First-principles data

We ran ωB97M-V//ωB97X-D3(BJ) on the gas-phase dissociation OsI4⁺ → OsI3 + I⁺ (remark: not checked against measurements; includes a large, rough spin-orbit shift; the ion may have a lower form) and found that its E_diss at 0 K is 3.93 eV.
We ran rev-vdW-DF2//r²SCAN+rVV10 on the reaction Si-H* + Si2H6 → Si-SiH3* + SiH4 on H/Si(110) (1 H on each first-layer Si) (1.25 nm² of surface per supercell) (remark: r2SCAN+rVV10 missed its lab check on barriers) and found that its energy barrier with respect to the adsorbed state is 2.32 eV and its ETS − E(separated reactants) is 2.07 eV.
We ran B2GP-PLYP-D3(BJ)//ωB97X-D3(BJ) on the gas-phase dissociative ionization e⁻ + HfCp(OMe)2 → Hf(OMe)2⁺ + Cp + 2 e⁻ (remark: not checked against measurements) and found that its thermochemical threshold Eth(0 K) is 10.38 eV.
We ran r²SCAN+rVV10 on one Ar atom in Si42C10O64 model of amorphous silicon oxycarbide containing 9 at.% carbon and no hydrogen (solute at rest in its lowest-energy site in one amorphous cell, centred 3.4 Å from the nearest atom of the solute-free host, minimum solute–host separation r(Ar–O) = 3.41 Å) (remark: the glass is a bond-switching model) and found that its Bader effective charge of argon is 0.00 e, its maximum host-atom displacement is 0.01 angstrom and its ΔE_strain of the amorphous host is 0.00 eV.
When the reaction O-SiHCl2* + H2O → O-SiHCl(OH)* + HCl (co-reactant's ligand exchange; following O-H* + SiHCl3 → O-SiHCl2* + HCl; the grafted Si is bonded to one O of the surface) on OH-terminated amorphous SiO2 (4.1 OH/nm²) (slab model with a 1.45 nm² lateral cell) is calculated with transition-state theory on ωB97M-V//r²SCAN+rVV10 (remark: r2SCAN+rVV10 missed its lab check on barriers; one patch of a glass that a learned potential made), the log10 of the rate coefficient in s⁻¹ for crossing the barrier out of the adsorbed state at 300 °C is 5.9 and the log10 of the rate coefficient in s⁻¹ for crossing the barrier out of the adsorbed state at 400 °C is 6.7.
When anion fragmentation (Co(CO)(NO)(PH3)⁻ → Co(CO)(PH3) + NO⁻, gas phase) is calculated with ωB97M-V//ωB97X-D3(BJ) (remark: not checked against measurements; the double hybrid and the other functionals disagree; spin-contaminated), the E_diss at 0 K is 2.50 eV.
When randomly distributed Rh vacancies in RhSi (rhodium silicide) (Pnma) (12% of Rh sites, equivalent to 6.0 per 100 total lattice sites) is calculated with PBEsol, the typical Rh–Rh nearest-neighbor distance is 2.85 angstrom, the typical shortest Rh–Si distance for each Rh atom is 2.39 angstrom and the typical Si–Si nearest-neighbor distance is 2.63 angstrom.
We ran r2SCAN on O at an interstitial site in amorphous In-Ga-Zn oxide (In:Ga:Zn = 1:4:1 at. ratio) (at a site where it relaxes in charge state 0 to a peroxide ion, with O–Ga bonds of 1.95 and 2.09 Å on one O and 1.92 and 1.96 Å on the other) (remark: a learned potential made the glass; not checked against measurements, and a related check on crystals missed; a single hole may be bound too weakly; one site in one model) and found that its effective U of the defect is -0.05 eV.